substitutional Ta_Hf defect at the (010) 180° domain wall of Pca2_1 HfO2, with the tetragonal pattern reversed and the polar layers in register, which is locally Pbca, charge +1, defect at (0, 0, 0) of the non-polar parent's cell, one defect per 53 Å² of wall / r2SCAN+rVV10 (remark: not checked against measurements; uncorrected for its images' field, which can attract the wall) / E_bind (defect–wall, positive when attractive): -0.004 eV / magnitude of the energy change of the defect from one domain to the other: 0.000 eV
reaction Ti(N(CH3)2)(NH)* → Ti(N(CH3)2)* + NH* on N/Ti-terminated TiN(100) / harmonic transition-state theory on r2SCAN+rVV10//rev-vdW-DF2 (remark: the same calculation in rev-vdW-DF2 missed its lab check on barriers; the saddle has no imaginary mode on a rigid slab) / 200 °C forward rate constant, log10(k/s⁻¹): -16.9 / 300 °C forward rate constant, log10(k/s⁻¹): -11.7 / 400 °C forward rate constant, log10(k/s⁻¹): -8.1 / log10 of the reverse reaction rate per site in s⁻¹ at unit coverages and 300 °C: 8.5
gas-phase dissociative electron attachment e⁻ + TeCl(OiPr) → Te(OiPr)⁻ + Cl / r2SCAN-D4//ωB97X-D3(BJ) (remark: not checked against measurements) / thermochemical onset at 0 K: 0.96 eV
non-crystalline WO3 bearing 4.1 surface OH per nm² to mimic the native oxide of W metal in comparison with non-crystalline SiO2 bearing 4.1 surface OH per nm², initial uptake of dichlorobis(cyclopentadienyl)hafnium with no inhibitor, precursor at 10 Pa / transition-state theory on ωB97M-V//r2SCAN+rVV10 (no better than guessing on published processes) (remark: r2SCAN+rVV10 missed its lab check on sticking probabilities; first steps on ideal surfaces, not a film's selectivity; one patch of a glass that a learned potential made; the limits are for a further step that takes 1 s or no time; the reference surface relaxed to a lower form; the slab has a lower form; this approach missed its lab check on selectivity; uptake on SiO2 may be too low; uptake on oxidised W may be too low) / lower limit of log10 of the uptake rate on oxidized W over that on SiO2 at 150 °C: -2.6 / upper estimate of the log10 relative uptake rate, surface-oxidized W versus SiO2, at 150 °C: -0.4
surface reaction Ta(CH3)3Cl2* → Ta(CH3)2Cl2* + CH3* on the N termination of ε-phase TaN(10-11) / harmonic transition-state theory on r2SCAN+rVV10//rev-vdW-DF2 (remark: the same calculation in rev-vdW-DF2 missed its lab check on barriers; it probably has a faster way to split; further bonds break past the saddle) / 200 °C forward rate constant, log10(k/s⁻¹): 12.8 / 300 °C forward rate constant, log10(k/s⁻¹): 12.8 / 400 °C forward rate constant, log10(k/s⁻¹): 12.9 / log10 of the reverse reaction rate per site in s⁻¹ at unit coverages and 300 °C: 1.7 / base-10 logarithm of the reactive sticking coefficient at 300 °C: 0.0
an isolated pair of neutral Ca and La atoms, lowest electronic state found, relative to the separate atoms / scalar-relativistic r2SCAN (remark: not checked against measurements) / two-body interaction energy at 0.25 Å separation: 11355.9 eV / two-body interaction energy at 0.3 Å separation: 7291.3 eV / two-body interaction energy at 0.35 Å separation: 4921.0 eV / two-body interaction energy at 0.4 Å separation: 3466.5 eV / two-body interaction energy at 0.45 Å separation: 2528.2 eV / two-body interaction energy at 0.5 Å separation: 1871.6 eV
cleavage of the Si–O bond by aqueous H2F3⁻ in the SiF3-OSiH3 cluster model of SiO2, 3 further explicit waters, etchant at 1 mol/L, associative path / ωB97M-V/C-PCM//B3LYP-D4 (remark: this method missed its lab check) / ΔG_RC relative to isolated reactants (T = 25 °C): 33.4 kJ/mol / Gibbs free energy of the first transition state (Si-F bond formation) relative to the separated reactants at 25 °C: 34.3 kJ/mol / ΔG(INT1, adduct) at 25 °C relative to separated reactants: -11.7 kJ/mol / ΔG(isolated reactants → TS2) at 25 °C (Si-F formation and 3 H transfers in TS2): 12.0 kJ/mol / Gibbs energy ΔG of the 2nd intermediate (addition complex) relative to the infinitely separated reactants at 25 °C: -19.2 kJ/mol / Int3 adduct free energy vs. free reactants (25 °C): -19.3 kJ/mol
BaPt4Ge12 in Im-3, r2SCAN structure / LAK / resistivity–mean free path product, constant-λ approximation: 19.2 ×10⁻¹⁶ Ω m²
amorphous Si3N4 with 4.3 NH2 and 4.3 NH per nm², reaction [CO2]H* + RuO4 → [CO2]ORuO2(OH)* at a full inhibitor layer of HCOOH (bound by HCOOH + NH2* → CHO2* + NH3; 4.3 per nm²), 1.16 nm² cell / HSE06-D3(BJ)//r2SCAN+rVV10 (remark: not checked against measurements; its edge-sharing tetrahedra may be unusually reactive; one patch of a glass that a learned potential made; the slab has a lower form) / ΔE‡ relative to the separated reactants: 0.30 eV / ΔE‡ (from the adsorbed state): 0.81 eV / adsorbed-product state energy with respect to the isolated reactants: -2.86 eV
cyclo-CCH2CH(O)CHCHCH adsorbed on Mo(110) / RPBE//rev-vdW-DF2 (remark: the same calculation in rev-vdW-DF2 missed its lab check) / formation energy w.r.t. H2O(g) + CH4(g) + H2(g): 6.58 eV
substitutional N on the O site in amorphous In-Ga-O (In:Ga = 1:1), at an O site originally bonded to Ga at 1.82 Å, Ga at 2.01 Å, In at 2.16 Å, In at 2.20 Å, Fermi level at the conduction band minimum, against ½N2 and ½O2 / HISS (remark: a learned potential made the glass; not checked against measurements, and a related check on crystals missed; one site in one model) / E_form, charge state +1: 4.93 eV
surface reaction H2(ads) + Cl(ads) → HCl(ads) + H(ads) on Si-terminated PtSi(011) (b < a < c setting) / optB88-vdW//rev-vdW-DF2 (remark: not checked against measurements) / energy change of the surface reaction, each species adsorbed on its own: 0.74 eV
rutile GeO2 in P4_2/mnm, Ge vacancy (V_Ge), charge 0, spin 1, about Cs symmetry, nucleus: O with 2 Ge at 1.73 to 1.77 Å, 2.49 Å from the atom with the most spin / r2SCAN on HSE06 geometries (remark: a lower, rearranged state exists; the state is in doubt; the ground state is unsure) / nuclear quadrupole coupling constant of ¹⁷O: -8.23 MHz / local spin population from Voronoi analysis: 0.028 electrons
H-covered GaP(001)-2×2, reaction In(CH3)3(g) + H* → In(CH3)2* + CH4(g) (exchange with a surface group; the molecule's C atom bonds to the surface group's H atom, and the rest of the molecule stays on the surface) at a surface P atom, one H on each dimer, 1.18 nm² cell / transition-state theory on ωB97M-V//r2SCAN+rVV10 (remark: not checked against measurements) / log10 of the reaction rate per free site in s⁻¹ from the gas at 1 Torr and 400 °C: -1.3 / log10 of the reaction rate per free site in s⁻¹ from the gas at 1 Torr and 550 °C: -1.0 / log10 of the reaction rate per free site in s⁻¹ from the gas at 1 Torr and 700 °C: -0.8 / log k (base 10, s⁻¹) referenced to the adsorbed state, T = 400 °C: 4.3 / log k (base 10, s⁻¹) referenced to the adsorbed state, T = 550 °C: 5.8 / log k (base 10, s⁻¹) referenced to the adsorbed state, T = 700 °C: 6.8
gas-phase electron-impact dissociative ionization e + CHF3 → CHF2⁺ + F + 2e / B2GP-PLYP-D3(BJ)//ωB97X-D3(BJ) (remark: this method's mean absolute error is over its lab check's limit) / thermochemical onset at 0 K: 14.02 eV
initially uncovered monoclinic-phase ZrO2 (-111) facet following adsorption of 6.8 HBr per square nanometre, reaction HBr(g) → HBr(surface, split or whole), 1.33 nm² cell / r2SCAN+rVV10 (remark: not checked against measurements; a rebuilt layer, which a real surface needn't reach) / ΔE_r averaged over coverage from 0 to this value: -1.47 eV / average reaction energy from 5.3 per nm² to this coverage: -0.54 eV
gaseous BBr3(SMe2), name: tribromo(dimethyl sulfide)boron / binary-encounter-Bethe (BEB) theory on Hartree-Fock orbitals with an ωB97M-V threshold (remark: not checked against measurements) / Maxwellian electron-impact ionization rate coefficient at T_e = 2 eV: 6.9e-16 m³/s / Maxwellian electron-impact ionization rate coefficient at T_e = 3 eV: 5.6e-15 m³/s / Maxwellian electron-impact ionization rate coefficient at T_e = 5 eV: 3.5e-14 m³/s / Maxwellian electron-impact ionization rate coefficient at T_e = 10 eV: 1.7e-13 m³/s
ZnGaInO4 in P2/m, Hf-on-In substitution neighboring an O vacancy (Hf_In–V_O), with its cations ordered, on the In site with 6 O neighbours at a mean 2.19 Å and the O site with 1 Ga + 3 In neighbours at a mean 2.15 Å, net spin 0 μB at charge +3 and 1 μB at charge +2 / DFT (r2SCAN) (remark: one charge is never the lowest (negative U); the pair isn't bound at some charges; such values missed their lab check) / E_rel (q = +3, from the q = +2 geometry): 0.91 eV / mean number of phonons emitted (Huang–Rhys factor) on relaxing in charge state +3 from the charge +2 geometry: 38 / energy of the effective phonon mode at charge +3, 1D configuration coordinate for the +3/+2 transition: 19 meV / energy of the effective phonon mode at charge +2, 1D configuration coordinate for the +3/+2 transition: 16 meV / emission linewidth at 0 K for hole capture by the +2 charge state: 0.43 eV
NiSi2 in Fm-3m, nitrogen atoms inserted at random interstitial positions, 12.1 per 100 lattice sites, atoms at rest, averaged over directions / r2SCAN + Kubo-Greenwood on PBEsol geometries (remark: not checked against measurements; not fully relaxed) / residual electrical resistivity: 242 uOhm cm / ratio of residual resistivity ρ_0 to defect content: 20 μΩ cm per % of sites
hydroxylated α-quartz SiO2(0001) (9.7 geminal silanols/nm²), ordered monolayer of the silanetriol C11H26O3Si (O-H* + R-Si(OH)3 → O-Si(OH)2R* + H2O, R = undecyl), 3.25 molecules per nm², 2 per cell / optB88-vdW on rev-vdW-DF2 geometries (remark: this kind of calculation missed its lab check; such changes were mostly too negative; the silanes aren't cross-linked; includes a rearrangement of the surface) / work function change upon coating (vacuum level shift, no band bending): -0.31 eV
2H-AlN, Ru-on-Al substitution (Ru_Al), with the pure elements as reservoirs / hybrid DFT (HSE06) (remark: a hybrid suits this metal reservoir poorly; not checked against measurements) / formation energy with the Fermi level at midgap: 6.34 eV / ground-state defect charge for E_F − E_V = E_g/2: 0.00 e / defect formation energy of the +2 charge state for E_F at the valence band edge: 2.73 eV / defect formation energy of the +1 charge state for E_F at the valence band edge: 3.56 eV / defect formation energy of the 0 charge state for E_F at the valence band edge: 6.34 eV / defect formation energy of the -1 charge state for E_F at the valence band edge: 9.78 eV
wurtzite GaN in P6_3mc, Sn-on-Ga substitution neighboring an interstitial H atom (Sn_Ga–H_i), charge 0, atom: N with 3 Ga at 1.96 to 1.97 Å and 1 Sn at 2.11 Å, 2.1 Å from the defect / DFT (r2SCAN) / N Bader charge q (ground state): -1.60 e / Bader charge difference Δq of N (defective minus pristine crystal): 0.01 e
shorted ferroelectric capacitor with P4mm PbTiO3(001) meeting the terminal Ru plane of RuAl(001) at both interfaces, 17 cation planes thick, ending in TiO2, CsCl-type RuAl strained to fit the film, abrupt single-domain model, at the interface that the polarization points away from / r2SCAN+rVV10 (remark: not checked against measurements; the electrode is strained by up to 8.0%) / interlayer spacing between the last cation layer of the film and the first electrode layer: 2.32 Å / corrugation of the electrode plane nearest the film: 0.00 Å / Bader charge summed over the near half of the electrode, per interface area: 2.57 e/nm² / average Bader charge per O atom in the film's outermost O layer: -1.14 e / height of the film's outermost O atom relative to its last cation plane: 0.29 Å
gaseous SiF3(OH), name: trifluoro(hydroxy)silane / ωB97M-V//ωB97X-D3(BJ) / positive-ion energy change on relaxing from the neutral's geometry: -0.95 eV
Ag(111) under 3% of biaxial tension / r2SCAN+rVV10 / work function Φ: 4.41 eV
adsorbate-free Pt(111), adsorbed product of the step RuCp2 → C10H9Ru* + H* (RuCp2 dissociates at a C-H bond of a ring), coverage 0.94 per nm² / r2SCAN on r2SCAN+rVV10 geometries (remark: the program warned about the relaxation's electronic state; the product may have lower forms) / post-adsorption work function φ: 3.61 eV
a-In-Zn-O (cation ratio In:Zn = 1:1), O atom (neighbours Zn at 1.92 Å (which has 4 O), Zn at 1.97 Å (4 O), In at 2.09 Å (5 O), Zn at 2.19 Å (5 O); 2.55 Å from the defect) at interstitial H (charge 0; as H on metal; nearest metals Zn at 1.7 Å, Zn at 1.8 Å, In at 2.4 Å, Zn at 3.2 Å and In at 3.3 Å) / HSE06 on r2SCAN geometries (remark: a learned potential made the glass; the structure isn't a minimum in HSE06; this form is never the stable one in HSE06) / site-projected s spin magnetisation (PAW sphere): 0.003 electrons / on-site p spin magnetisation within the PAW radius: 0.146 electrons
HCOOH* → HCOO* + H* on EtCp-precovered Ru(0001) (1.9 EtCp/nm²), 1.59 nm² cell / r2SCAN+rVV10//rev-vdW-DF2 (remark: the same calculation in rev-vdW-DF2 missed its lab check on clean surfaces' barriers) / energy barrier for the surface reaction from the adsorbed initial state: 0.15 eV / reverse E_a relative to isolated adsorbed products: 1.66 eV
Si(100)-(2×1), with one OH and one H on each dimer, and every OH on the same side of the row, C atom (bonded to H, O and 2 C) of intact adsorbed AlMe2(OiPr), coverage 0.85 per nm² / HSE06 ΔSCF on r2SCAN+rVV10 geometries (remark: its lab check passed, but had no case like this) / C 1s BE (vs. E_vac of the adsorbate-free surface, one-point calibration to experiment): 290.49 eV
the reaction TiCl* + H* → Ti* + HCl* on Si-terminated C54-TiSi2(111) / optB88-vdW//rev-vdW-DF2 (remark: the same calculation in rev-vdW-DF2 missed its lab check) / activation barrier with respect to the separately adsorbed reactants: 2.29 eV
zinc-blende GaAs, As antisite on the Ga site neighboring a Ga vacancy (As_Ga–V_Ga), charge -1, atom: As with 3 Ga at 2.40 to 2.42 Å, 2.2 Å from the defect / DFT (r2SCAN) / As Bader charge q (ground state): -0.52 e / Bader charge difference Δq of As (defective minus pristine crystal): 0.15 e
amorphous 2:3:1 indium-gallium-zinc oxide, O atom (of a hydroxyl; neighbours Ga at 1.91 Å (which has 5 O), In at 2.16 Å (6 O); H at 0.979 Å; 0.98 Å from the defect) at interstitial H (charge +1; as a hydroxyl; nearest metals Ga at 2.4 Å, Ga at 2.7 Å, In at 2.7 Å, Zn at 2.8 Å and Ga at 2.9 Å) / DFT (r2SCAN) (remark: not checked against measurements; a learned potential made the glass; without the cell's charged background, about 0.2 eV higher per unit of positive charge; with the core hole its sign may differ) / initial-state chemical shift of the O 1s binding energy from its mean in the defect-free film: 0.59 eV / ΔE_B(O 1s, initial state) with respect to the same site in the defect-free cell: 1.32 eV